| crystal | symmetry | system | method | result |
|---|---|---|---|---|
| Cd$_4$Zn$_2$S$_5$Te | P3m1, No. 156 | P = 0.5 GPa | PET-OMAD-S (machine-learned potential) | mean atomic volume 24.1 Å³/atom |
| NiPtAg2Cu4 | P4/mmm | -1.2% biaxial strain in the (001) plane | GGA-PBEsol | strain component in the direction normal to (001) 1.916 % |